DFT results

crystal; system; functional; remark; result
m-hafnium(IV) oxide; complex of an interstitial Cu atom and Y replacing Hf, charge 0, atom: Cu with 5 O at 1.96 to 2.45 Å and 3 Hf at 2.49 to 2.77 Å, part of the defect; HSE06 ΔSCF on r²SCAN geometries; such values missed their lab check, which had only other elements; Cu 2p core-level binding energy shift relative to substitutional Cu on the Hf site in charge state -3 2.89 eV
bare Ni(111) surface; ordered monolayer of the alcohol C8H18O (R-OH → RO* + ½ H2, R = octyl), molecules packed at 4.81 per nm², 1 to a cell; rev-vdW-DF2; this kind of calculation missed its lab check; monolayer thickness (top atom of the uncoated surface to top atom of the molecules, excluding H) 10.1 Å